First-principles data

Q: What does RPBE//rev-vdW-DF2 give for the elementary step CH2NH2* + * → CH2* + NH2* on Ru(10-15)?
A: The activation barrier from the adsorbed reactant is 1.07 eV.

Q: What does DFT (r2SCAN) give for Ta replacing Si in 4H-silicon carbide (4H polytype, charge +1, on the Si site with 4 C at 1.88 to 1.89 Å, atom: C with 4 Si at 1.90 to 1.92 Å, 3.1 Å from the defect)?
A: The Bader charge of C (ground state) is -2.72 e and the change in the Bader charge of C (from the perfect crystal) is 0.01 e.

Task: estimate the ωB97M-V//ωB97X-D3(BJ) result for the gas-phase dissociative ionization e⁻ + MoO2(NEt2) → MoO2⁺ + NEt2 + 2 e⁻ (remark: not checked against measurements).
Answer: thermochemical threshold energy at 0 K 12.45 eV

Q: What does r2SCAN+rVV10//rev-vdW-DF2 give for the reaction CH2NCH2* → CH2NCH* + H* on Mo/Si-terminated tetragonal MoSi2(110) (remark: the same calculation in rev-vdW-DF2 missed its lab check)?
A: The activation barrier from the adsorbed reactant is 0.64 eV.

Task: estimate the RPBE result for bcc cesium.
Answer: lattice constant a 6.409 Å
Experimentally, it has a = 6.141 Å (cI2, 298 K).

Task: estimate the r2SCAN+rVV10 result for Re on Mo's site in free-standing monolayer MoS2 (2H) under 4% biaxial tension (remark: depends on the cell's size; such values missed their lab check).
Answer: transition level above valence band (+1/0) 0.40 eV, transition level below conduction band (+1/0) 0.48 eV and transition level relative to the vacuum level (+1/0) -5.50 eV

Q: What does TASK give for ReBe2 (space group P63/mmc) (remark: not checked against measurements)?
A: The product ρλ of resistivity and mean free path (constant mean free path, along a) is 11.0 ×10⁻¹⁶ Ω m², the product ρλ of resistivity and mean free path (constant mean free path, along c) is 7.49 ×10⁻¹⁶ Ω m² and the product ρλ of resistivity and mean free path (constant mean free path, averaged over directions) is 9.53 ×10⁻¹⁶ Ω m².

Task: estimate the r2SCAN+rVV10 result for a polar o-phase (Pca21) ZrO2 (101) film with 8 layers of metal ions and vacuum on both sides (polar axis ∥ c, 1×2 cell (74 Å²), OH⁻ adsorption on the (+) face and H⁺ adsorption on the (−) face, 1 each per cell) (remark: the same calculation in HSE06 missed its lab check; sensitive to the arrangement of H; the k-mesh can miss a band edge).
Answer: ionisation energy (from the bulk band edge, polarization's positive face) 6.10 eV and ionisation energy (from the bulk band edge, polarization's negative face) 6.93 eV